Simulation summary

Compound & System & Functional & Remark & Quadrupole coupling C_Q of ¹⁷O [MHz] \\
\hline
InGaZnO₄ (amorphous, quench rate = 3 K/ps) & O atom (bonded to 1 In and 3 Zn; 3.99 Å from the defect) at interstitial H (charge +1; as a hydroxyl; nearest metals Zn at 2.3 Å, Ga at 2.4 Å, Zn at 2.4 Å, In at 2.6 Å and Zn at 2.7 Å) & LAK on r2SCAN geometries & such values missed their lab check; a learned potential made the glass; the sign means little, as η is near 1 & -2.23 \\